SevenNet-l3i5 (machine-learned potential) gives PdNi5Al6 in #12 (ε_biax = +0.75% in the (010) plane) an energy relative to the unstrained structure of 0.357 meV per atom and a ⟨σ_∥⟩ (tension positive) of 0.629 GPa.